Calculated properties

| Crystal | System | Functional | Remark | Result |
|---|---|---|---|---|
| HF2⁻-mediated Zr–O bond scission in the ZrO2 model cluster Zr(OH)F2-OZr(OH)3 in water | microsolvated by 3 extra waters, 1 mol/L etchant, metal binds the entering ligand first | ωB97M-V/C-PCM//B3LYP-D4 | this method missed its lab check; the metal has fewer neighbors than in many solids, so may react far more easily than its film; the metal may hold too few waters; ωB97M-V's barriers on metals are below measured ones; forms with a further bridge, which can be much lower, were left out | Gibbs energy barrier at 25 °C (largest rise from the reactants or any minimum reached first) 43.1 kJ/mol; log10 of the Eyring rate per bond in s⁻¹ (25 °C, 1 mol/L of etchant) 5.2 |
| the aqueous cleavage of the Ga-As bond of GaCl2(H2O)-AsH2 (a cluster model of GaAs) by HBr | 3 further explicit waters, etchant at 1 mol/L, its parts already together, an alternative to the lowest path found, a path on which the metal first binds the new group | r2SCAN-D4/SMD//B3LYP-D4 | this method missed its lab check; the metal has fewer neighbors than in many solids, so may react far more easily than its film; the metal may hold too few waters; ωB97M-V's barriers on metals are below measured ones | Gibbs energy barrier at 25 °C (largest rise from the reactants or any minimum reached first) 35.0 kJ/mol |
| reaction in which HF2⁻, accompanied by NH4⁺, splits the Si–N bond of the silicon nitride model fragment Si(NHSiH3)F2-NHSiH3 in an aqueous medium | associative reaction path, 1 M etchant as a preformed complex, 3 added explicit waters | r2SCAN-D4/SMD//B3LYP-D4 | this method missed its lab check; ωB97M-V's Si-N barriers are far below those from measured etch rates | Gibbs energy barrier at 25 °C (largest rise from the reactants or any minimum reached first) 31.7 kJ/mol; log10 of the Eyring rate per bond in s⁻¹ (25 °C, 1 mol/L of preassociated etchant) 7.2 |
| attack of OH⁻ on Si(CH2Cl)(CH3)2-OSiH3 (a cluster representing a silylated oxide or low-κ dielectric film) that breaks the Si–O bond in water | associative pathway, 3 additional explicit waters, etchant concentration 1 mol/L | ωB97M-V/C-PCM//B3LYP-D4 | this method missed its lab check | Gibbs energy barrier at 25 °C (largest rise from the reactants or any minimum reached first) 60.8 kJ/mol; log10 of the Eyring rate per bond in s⁻¹ (25 °C, 1 mol/L of etchant) 2.1 |
| aqueous cleavage of the Si-O bond of Si(OSi(OH)3)F2-OSi(OH)3 (a cluster model of SiO2) by HF2⁻ | associative pathway, 3 additional explicit waters, etchant concentration 1 mol/L | LC-ωPBE-D3(BJ)/SMD//B3LYP-D4 | this method missed its lab check | Gibbs energy barrier at 25 °C (largest rise from the reactants or any minimum reached first) 27.1 kJ/mol; log10 of the Eyring rate per bond in s⁻¹ (25 °C, 1 mol/L of etchant) 8.0 |
| aqueous Si–Si hydrolysis of the silicon model cluster SiH2(SiH3)–SiH3 | 1 additional explicit water molecule(s), neat water, direct mechanism without adduct | ωB97M-V/SMD//B3LYP-D4 | this method missed its lab check | Gibbs energy barrier at 25 °C (largest rise from the reactants or any minimum reached first) 158.5 kJ/mol; log10 of the Eyring rate per bond in s⁻¹ (25 °C, in pure water) -15.0 |
| aqueous cleavage of the Si-O bond of Si(OH)2F-OH by two HF | 1 M pre-complexed etchant, +3 explicit H2O, associative route, alternative to the lowest route found | r2SCAN-D4/SMD//B3LYP-D4 | this method missed its lab check | Gibbs energy barrier at 25 °C (largest rise from the reactants or any minimum reached first) 39.6 kJ/mol |
| B-O bond breaking by aqueous HF etchant in a B(OH)2-OSi(OH)3 cluster model of BSG (borosilicate glass) | associative pathway, 4 additional explicit waters, etchant concentration 1 mol/L | LC-ωPBE-D3(BJ)/SMD//B3LYP-D4 | this method missed its lab check | Gibbs energy barrier at 25 °C (largest rise from the reactants or any minimum reached first) 53.4 kJ/mol; log10 of the Eyring rate per bond in s⁻¹ (25 °C, 1 mol/L of etchant) 3.4 |
| the aqueous cleavage of the Si-O bond of Si(OH)3-OSi(NH2)3 (a cluster model of silicon oxynitride) by water | 3 further explicit waters, in pure water, associative path | ωB97M-V/SMD//B3LYP-D4 | this method missed its lab check | Gibbs energy barrier at 25 °C (largest rise from the reactants or any minimum reached first) 77.2 kJ/mol; log10 of the Eyring rate per bond in s⁻¹ (25 °C, in pure water) -0.7 |
| Si-C bond oxidation in Si(OSiH3)(OH)2-CH3 (cluster model of a low-k organosilicate) by peracetic acid, aqueous phase | 3 additional explicit water molecules, 1 M etchant, stepwise oxidation | LC-ωPBE-D3(BJ)/SMD//B3LYP-D4 | this method missed its lab check; B3LYP-D4 and ωB97M-V disagree, so the saddle may be misplaced | Gibbs energy barrier at 25 °C (largest rise from the reactants or any minimum reached first) 183.9 kJ/mol; log10 of the Eyring rate per bond in s⁻¹ (25 °C, 1 mol/L of etchant) -19.4 |
| the aqueous cleavage of the Si-C bond of SiF3-CH2CH2SiH3 (a cluster model of SiC or SiCO) by OH⁻ | 3 further explicit waters, etchant at 1 mol/L, associative path | DLPNO-CCSD(T)/CBS//B3LYP-D4 plus ωB97M-V/SMD solvation | this method missed its lab check | Gibbs energy barrier at 25 °C (largest rise from the reactants or any minimum reached first) 150.4 kJ/mol; log10 of the Eyring rate per bond in s⁻¹ (25 °C, 1 mol/L of etchant) -13.5 |
| the aqueous oxidation of the Ge-Ge bond of GeH3-GeH3 (a cluster model of germanium) by ClO⁻ | 3 further explicit waters, etchant at 1 mol/L, one-step oxidation | r2SCAN-D4/SMD//B3LYP-D4 | this method missed its lab check; only the oxidant's O transfer was searched, and its Cl transfer may be much faster; ωB97M-V's barriers for Ge and SiGe are far above those from measured etch rates | Gibbs energy barrier at 25 °C (largest rise from the reactants or any minimum reached first) 86.8 kJ/mol; log10 of the Eyring rate per bond in s⁻¹ (25 °C, 1 mol/L of etchant) -2.4 |